DFT results

compound & symmetry & case & method & remark & result \\
\hline
KTeOF3 & P21, #4 & Sb_Te, 1 in 4 & r2SCAN50 & doubtful & calculated largest E_g near the Fermi energy 5.684 eV \\
GaNbO4 & I41md & (110) surface, 7.0 Å film & vdW-DF3-opt2 & doubtful: it includes the strain energy of another functional's geometry & surface energy 1.07 J/m² \\
hexagonal gallium telluride & - & Bi_Ga, 1 in 16 & HSE06+D3(BJ) & - & electronic density of states near the Fermi level (within about 0.4 eV) 0.007 states/eV per atom \\
Ge3Bi2Te6 & P1, #1 & Al_Ge (site 3 of 3), 1 in 9 & vdW-DF-cx & - & electronic density of states near the Fermi level (within about 0.4 eV) 0.227 states/eV per atom \\